Computed values

AgPd5Cd2 (I4/mmm) by r²SCAN (remark: doubtful: the cell and its end members may not have kept one structure) => energy of mixing from Ag3Cd and Pd3Cd in the Pm-3m structure -39.89 meV/atom